HSE06 hybrid DFT run on HgCoC4N4Se3S (space group P1, #1) finished: largest spin moment on one atom = 2.660 μB
HSE06 hybrid DFT run on ScCrCu2O4 (space group P2/m, #10), in the unit cell of Cu2CrGaO4 finished: largest spin moment on one atom = 2.852 μB
HSE06 hybrid DFT run on Ta2NiS2O4 (space group Cm, #8) finished: largest spin moment on one atom = 1.703 μB
r2SCAN meta-GGA run on MnPdO4 (space group P-1) finished: largest spin moment on one atom = 2.664 μB